Formula; Space group; Case; Method; Remark; Result; experiment
cubic CaSO4 (anhydrous calcium sulfate); F-43m; +2% uniaxial strain along [111], other dimensions held; RPBE; -; ε(0) 3.7; unstrained CaSO4 (Cmcm): static permittivity = 5.66
hexagonal BaInBO3F2; P-62c; -; PBE+D3(BJ); -; electron band mass 0.51 m_0; -
ZnSiN2; R3m; -; GGA-PBE; -; hole effective mass (harmonic mean over directions) 0.530 m_0; -
rhombohedral YCrO3 (yttrium orthochromite); R-3c; -1.5% biaxial strain in the (0001) plane, other dimensions held; LDA; -; calculated minimum direct band gap 1.278 eV; -
tetragonal Ca2TiRuO6; I4/m; -; MACE-MPA-0 (machine-learned potential); without LO-TO splitting; ω_max(Γ) 760 cm^-1; -
tetragonal Fe7PtPd6; P4/mmm; -0.75% biaxial strain in the (001) plane; GGA-PBEsol; -; "near-Fermi-level density of states (DOS, window half-width ≈ 0.4 eV) 0.728 states/eV per atom; spin polarisation in the vicinity of the Fermi level -53.69 %; largest atomic spin magnetic moment 2.881 Bohr magnetons; strain energy 1.369 meV atom⁻¹; mean in-plane normal stress in the tension-positive convention -2.072 GPa"; -
trigonal ordered MgBr1.5I0.5; P3m1; -; LDA; -; volume 26.8 A^3/atom; -
rhombohedral ordered Ga0.8Al0.2P; R3m; -2.25% biaxial strain in the (0001) plane, other dimensions held; LDA; -; electron band mass 0.36 m_0; -